PET-MAD-S 1.6 (machine-learned potential) gives CuGaW2O8 [C2/c] (biaxially strained by +2% in the (100) plane) a ΔE vs. the undeformed cell of 6.599 meV/atom and an average in-plane stress (tensile positive) of 4.795 GPa.

LDA predicts that MgCd3S4 [Amm2] (uniaxial strain ∥ [001]: -4.5%) has a ΔE vs. the undeformed cell of 3.719 meV/atom and a uniaxial stress (+ tensile, − compressive) of -1.032 GPa.

PBEsol predicts that YSc2AlN4 [Cm] (-1% biaxial strain in the (001) plane) has a ΔE vs. the undeformed cell of 2.189 meV/atom and an average in-plane stress (tensile positive) of -3.230 GPa.

PET-OMat-S (machine-learned potential) predicts that Sr2TiSnO6 [Fm-3m] (uniaxial strain ∥ [110]: +1%) has a ΔE vs. the undeformed cell of 0.913 meV/atom and a uniaxial stress (+ tensile, − compressive) of 2.225 GPa.

r2SCAN predicts that CsRbSr2Cl6 [Amm2] (biaxially strained by +1% in the (001) plane) has a ΔE vs. the undeformed cell of 0.489 meV/atom and an average in-plane stress (tensile positive) of 0.262 GPa.

PBE gives TaNbO5 [Pm] (-1.2% biaxial strain in the (010) plane) a ΔE vs. the undeformed cell of 7.208 meV/atom and an average in-plane stress (tensile positive) of -6.680 GPa.

rigid-ion Morse (force field) gives SrCaZrTiO6 [I-4] (+2% uniaxial strain along [100], other dimensions held) a ΔE vs. the undeformed cell of 4.103 meV/atom and a uniaxial stress (+ tensile, − compressive) of 5.087 GPa.

PBEsol predicts that cubic LaAlO3 [Pm-3m] (-3% uniaxial strain along [111]) has a ΔE vs. the undeformed cell of 12.47 meV/atom and a uniaxial stress (+ tensile, − compressive) of -12.35 GPa.